DFT results

| Compound | Symmetry | System | Functional | Result |
|---|---|---|---|---|
| Ge3C(11-20) slab | P3m1 | 7.2 Å film | GGA-PBEsol | surface energy 0.58 J/m² |
| MgCu2-type ZrW2 | - | - | rev-vdW-DF2 | density of states within about 0.4 eV of the Fermi level 0.487 states/eV per atom |
| In2AsBr3 | P4/mmm | - | GGA-PBEsol | volume 29.0 Å³ per atom |
| HfSiC2 | P6_3mc | neutral H in an interstitial position, under +0.8% of biaxial strain in the (0001) plane (on the ordered crystal's own axes), 32-atom cell | HSE | theoretical widest gap near the Fermi level 1.709 eV; theoretical gap between filled and empty levels 0.000 eV |
| ScSbSeTe2 | R3m | two-dimensional crystal, 3 layers | DFT-LDA | cleavage energy 0.70 J/m² |
| MnFeB8(1 1 0) slab | P2/m | 5.0 Å film | r²SCAN | net moment 0.08 μB per atom |
| MgCd2ZnTeSe3 | P1 | - | r2SCAN+D3(BJ) | volume 27.6 Å³ per atom |
| CoAgSi4 | R-3m | neutral antisite Co on the Si sublattice (10-fold site), 24-atom cell | GGA-PBEsol | density of states within about 0.4 eV of the Fermi level 0.427 states/eV per atom |